First-principles data

HSE06 predicts that W_Mo–H_ad complex in free-standing monolayer 2H-MoTe₂ (remark: the same atoms are lower as another defect; not checked against measurements) has a formation energy when neutral (from bcc W, H2 gas and bcc Mo) of 2.21 eV.